A Cu-for-Fe substitution in GaFe4Sc [F-43m, #216] (1 out of 16) was studied in HSE06, where its density of states within about 0.4 eV of the Fermi level equals 0.405 states/eV per atom, its spin polarisation near the Fermi level equals -24.89 %, its net spin moment of the cell equals 39.56 μB and its largest spin moment on one atom equals 3.047 μB.
AlVSrS4 [P4/nbm, #125] was studied in SCAN, where its largest spin moment on one atom equals 1.861 μB.
Sn3BiLa2O6Br3 [Cm, #8] was studied in PBEsol, where its formation energy equals -2.0 eV per atom.
Within HSE06, SnV5 [Cmmm, #65] is found to have a density of states within about 0.2 eV of the Fermi level of 0.543 states/eV per atom.
The (001) surface plane of MgCaBa3 [Cmcm, #63] (9.3 Å thick film) was studied in HSE06, where its computed band gap equals 0.0 eV.
Mo2VTiO6 [R3, #146] was studied in r2SCAN (remark: doubtful: the cells may differ in a second way, such as a distortion that only some of them made, so their differences needn't come from the stated change), where its density of states within about 0.4 eV of the Fermi level equals 0.272 states/eV per atom and its spin polarisation near the Fermi level equals -53.69 %.
WNb2SiGe5 [C2, #5] was studied in PET-OMAD-S (machine-learned potential), where its volume equals 15 Å³ per atom.
V substituting for Cu in stannite Cu2ZnGeS4 [I-42m] (1 in 10) was studied in BLYP (remark: doubtful: the moment doesn't fit the electron count, so bands are partly filled on this k-mesh), where its net spin moment of the cell equals 1.039 μB and its largest spin moment on one atom equals 1.114 μB.
Mg2AgGa8 [P4/mmm] was studied in r²SCAN+SOC, where its density of states within about 0.4 eV of the Fermi level equals 0.338 states/eV per atom.
MgCdHg3S5 [R3m] was studied in HSE06, where its volume equals 25 Å³ per atom.
Y substituting for Sc in UScS3 [Cmcm] (1 in 6) was studied in LDA, where its density of states within about 0.4 eV of the Fermi level equals 1.404 states/eV per atom, its spin polarisation near the Fermi level equals 76.42 %, its net spin moment of the cell equals 14.34 μB and its largest spin moment on one atom equals 1.990 μB.
The (001) surface plane of Y2SiS [I41/amd, #141] (11.3 Å thick film) was studied in r²SCAN+SOC, where its density of states within about 0.2 eV of the Fermi level equals 0.112 states/eV per atom.